Q: What does HSEsol give for TlAg3Zn8Al4Te16 (P-4m2)?
A: The volume is 29.9 Å³/atom.